BeCuGaSe3 (Cm), (010) surface, 3.8 Å film | TASK | computed direct gap Eg,dir 2.420 eV
tetragonal RhWV2 (P4/mmm), (110) facet, 8.6 Å film | PBEsol | work function Φ 4.79 eV
trigonal RuBaSbO6 (P312), neutral copper at an interstitial site, 27-atom cell | HSE06 | computed maximum bandgap in the neighbourhood of the Fermi energy 0.991 eV | computed HOMO-LUMO energy gap ΔEHL 0.625 eV | total magnetic moment per cell 8 μ_B | highest spin magnetic moment among all atomic sites 1.774 μ_B
D022 Pt3V, cadmium substituting for vanadium, 1 in 8 | HISS | electronic density of states near the Fermi level (within about 0.4 eV) 0.523 states/eV per atom | spin polarization near the Fermi level 29.07 % | total magnetic moment per cell 8.875 μ_B | highest spin magnetic moment among all atomic sites 2.009 μ_B